DFT results

compound & space group & case & functional & result \\
\hline
Ga4Al2Sb2PN3 & Pm & +0.8% uniaxial strain along [001] & DFT (PBEsol) & density of states within about 0.4 eV of the Fermi energy 0.222 states/eV per atom; uniaxial stress (tension positive) 0.935 GPa \\
Zr2NCl & P-6m2 & - & DFT (PBE) & density of states within about 0.2 eV of the Fermi energy 0.369 states/eV per atom; mean Fermi velocity ⟨v$_F$⟩ 3.959 10⁵ m/s \\
InSc$_2$YN$_4$ & I$\bar{4}$m2, tetragonal & +1.5% (001) biaxial strain & PET-OMAD-S+D3(BJ) (machine-learned potential) & volume per atom 12.3 Å³ per atom \\
In$_2$CdSe$_2$Te$_2$ & C2, monoclinic & under uniaxial strain of +3% in the [100] direction & PBEsol+D3(BJ) & volume per atom 30.4 Å³ per atom \\